First-principles data

We ran DFT (r2SCAN) on the (100) Ba<sub>2</sub>Sr<sub>3</sub>Pd surface (Immm) (4.4 Å film) and found that its mean nearest-neighbour distance is 3.423 Å, its z<sub>max</sub> − z<sub>min</sub> of the slab's atomic positions is 2.519 Å and its minimum distance between any two atoms is 2.883 Å.
When the (100) ZrHgS<sub>2</sub> surface (C2/c) (6.2 Å film) is calculated with BLYP (remark: doubtful: it includes the strain energy of another functional's geometry), the surface formation energy is 0.2 J m-2.
We ran hybrid DFT (HSE06) on neutral O<sub>i</sub> in FePd<sub>2</sub>Au (P4/mmm) (32-atom cell) and found that its total spin moment per cell is 32 μB and its maximum local spin moment is 3.573 μB.
We ran HSE06+D3(BJ) on Bi<sub>Te</sub> (site 1 of 2) in W<sub>3</sub>S<sub>4</sub>Te<sub>2</sub> (Cm) (1 in 6) (remark: doubtful: the cell isn't fully relaxed) and found that its substitutional energy is 1.6 eV.